Calculated properties

| Compound | Space group | Case | Method | Surface energy per unit area [J/m²] |
|---|---|---|---|---|
| La3Y2Au3(001) surface | Immm, #71 | 10.9-Å-thick slab | r2SCAN | 1.32 |
| Cd4SnS5(110) surface | I4/mmm, #139 | 10.9-Å-thick slab | r2SCAN | 0.29 |